Simulation summary

As3Sb [Pm] (+1.6% uniaxial strain along [001]) was studied in PBEsol+D3(BJ), where its atomic volume equals 22.9 A^3/atom. SnGeSi4O12 [C2] (-2% biaxial strain in the (001) plane) was studied in PBE, where its distance from Si to its farthest first-shell neighbor equals 1.642 Å and its perpendicular strain ε_⊥ along the (001) normal equals 0.343 %. Within PBE, SnZnSe2 [P4/mmm] is found to have an atomic volume of 21.8 A^3/atom. Within LDA, In2GaAlSb4 [R3m] (-0.5% uniaxial strain along [11-20]) is found to have an E_strained − E_unstrained of 0.158 meV atom⁻¹ and a uniaxial stress σ (positive in tension) of -0.337 GPa. Pd2Ni2GeSi3 [Pm] was studied in SCAN (remark: doubtful: it includes the strain energy of another functional's geometry), where its formation energy equals -0.49 eV per atom. NaHg3 [Pm-3m] was studied in PBEsol, where its K_0 equals 30 GPa. GeSi3O8 [Cmmm] (+1.5% biaxial strain in the (010) plane) was studied in rigid-ion Morse (force field), where its E_strained − E_unstrained equals 7.891 meV atom⁻¹ and its avg. in-plane stress (+ = tension) equals 9.513 GPa. SbNbO4 [Pnna] was studied in PBEsol (remark: doubtful: it includes the strain energy of another functional's geometry), where its formation energy equals -2.08 eV per atom. A free-standing 2D crystal of WTe2 (+1.6% biaxial strain in its plane) was studied in PBEsol, where its electron affinity (EA) equals 3.79 eV. Ga2PSb [P-4m2] was studied in optB88-vdW, where its shear modulus (VRH average) equals 34.33 GPa, its Young's modulus (Voigt–Reuss–Hill average) equals 84.64 GPa, its elastic tensor component C11 equals 105.1 GPa, its elastic tensor component C12 equals 18.09 GPa, its elastic tensor component C13 equals 35.52 GPa and its elastic tensor component C33 equals 86.45 GPa. Within r²SCAN+rVV10, GaBAsP [R3m] (+1.5% uniaxial strain along [1-100]) is found to have an atomic volume of 17.0 A^3/atom. Within HSE06@PBE, CsAlO2 [Fd-3m] (+1% biaxial strain in the (001) plane) is found to have a computed minimum vertical band gap of 6.135 eV. InGaSe2 [P-6m2] was studied in optB86b-vdW, where its formation energy equals -0.51 eV per atom. Sc2In2GaN5 [R3m] (+1% biaxial strain in the (0001) plane) was studied in PBEsol (remark: doubtful), where its hole conductivity effective mass (directional harmonic mean) equals 0.454 m_e. Cu2InAlS4 [I-4] was studied in revPBE, where its computed band-gap energy equals 0.92 eV. Cd4S3Se [R3m] was studied in PBE, where its lattice parameter along the a axis equals 4.240 Å, its unit-cell edge length c equals 83.20 Å, its crystallographic density D_x equals 4.806 g/cc, its average nearest-neighbor distance ⟨d_NN⟩ equals 2.580 Å, its shortest S–neighbor distance in the first coordination shell equals 2.564 Å and its distance from S to its farthest first-shell neighbor equals 2.583 Å.